magnesium acetylide (MgC2) (space group P4_2/mnm, #136), Mo_Mg center, 1/16 substitution
functional: GGA-PBEsol
net spin moment of the cell: 2 μB
largest spin moment on one atom: 1.055 μB